First-principles data

Crystal & Symmetry & System & Theory & Electronic density of states near the Fermi level (within about 0.2 eV) [states/eV per atom] \\
\hline
Hg2ZnTe3 & P-3m1, no. 164 & - & LAK & 0.607 \\
TaTi2S2Se4 & Cm & -1.5% biaxial strain in the (001) plane & HSEsol & 0.317 \\